Q: What does r2SCAN+rVV10 give for the (010) surface of Sr2ScNbO6 (space group P21/c) (5.7 Å film) (remark: doubtful: it includes the strain energy of another functional's geometry)?
A: The surface energy is 1.38 J/m2.

Q: What does DFT (PBEsol) give for the (010) surface plane of ordered Hg0.4Zn0.6Se0.6Te0.4 (space group #8) (thickness t = 6.3 Å)?
A: The surface energy is 0.29 J/m2.

Task: estimate the r2SCAN+SOC result for the (110) surface of Ir2ZnGa (space group P4/mmm) (10.6 Å film).
Answer: surface energy 1.95 J/m2

Q: What does hybrid DFT (HSE06) give for the (11-20) surface of V2CGe (space group P63/mmc) (5.9 Å film) (remark: doubtful: it includes the strain energy of another functional's geometry)?
A: The surface energy is 2.61 J/m2.

Q: What does SevenNet-l3i5 (machine-learned potential) give for the (10-11) surface plane of BaAl2Ti2O8 (space group #147) (thickness t = 4.1 Å)?
A: The surface energy is 0.74 J/m2.

Q: What does WC give for the (110) surface plane of SnSSe (space group #216) (thickness t = 9.4 Å) (remark: doubtful: it includes the strain energy of another functional's geometry)?
A: The surface energy is 0.50 J/m2.

Task: estimate the WC result for the (100) surface plane of SrGaN (space group #129) (thickness t = 5.7 Å) (remark: doubtful: it includes the strain energy of another functional's geometry).
Answer: surface energy 1.08 J/m2

Q: What does r2SCAN+SOC give for the (110) surface plane of half-Heusler MgPdSb (thickness t = 6.6 Å) (remark: doubtful: it includes the strain energy of another functional's geometry)?
A: The surface energy is 0.99 J/m2.

Task: estimate the r2SCAN+D3(BJ)-ATM result for the (100) surface of Ag8In (space group I4/mmm) (13.0 Å film).
Answer: surface energy 1.23 J/m2

Q: What does DFT (PBEsol) give for the (11-20) surface of BaAuGe (space group P-6m2) (6.7 Å film)?
A: The surface energy is 0.78 J/m2.

Q: What does mBEEF give for the (100) surface of ScNbSi (space group I4/mmm) (7.7 Å film) (remark: doubtful: it includes the strain energy of another functional's geometry)?
A: The surface energy is 1.93 J/m2.

Task: estimate the DFT (r2SCAN) result for the (100) surface of orthorhombic TlO4Cl (space group Pnma) (9.3 Å film).
Answer: surface energy 0.17 J/m2

Q: What does HISS give for the (001) surface plane of CaLaSe2 (space group #141) (thickness t = 17.8 Å) (remark: doubtful: it includes the strain energy of another functional's geometry)?
A: The surface energy is 0.48 J/m2.

Task: estimate the hybrid DFT (HSE06) result for the (001) surface plane of Pd3AsSe (space group #12) (thickness t = 6.4 Å) (remark: doubtful: it includes the strain energy of another functional's geometry).
Answer: surface energy 0.27 J/m2

Q: What does MACE-MPA-0 (machine-learned potential) give for the (001) surface plane of CoS2Cl2 (space group #12) (thickness t = 13.9 Å)?
A: The surface energy is 0.18 J/m2.

Q: What does r2SCAN+rVV10 give for the (10-10) surface plane of LaScCu4 (space group #191) (thickness t = 3.7 Å)?
A: The surface energy is 1.76 J/m2.